Computed values

MACE-MPA-0 (machine-learned potential) predicts that Zn3CSe (No. 47) (remark: without LO-TO splitting) has a maximum zone-center phonon frequency (no LO-TO splitting) of 589 1/cm.

DFT (PBEsol) predicts that anti-CdCl2-type cesium oxide (-2.4% (0001) biaxial strain) (remark: without LO-TO splitting) has a maximum zone-center phonon frequency (no LO-TO splitting) of 307 1/cm.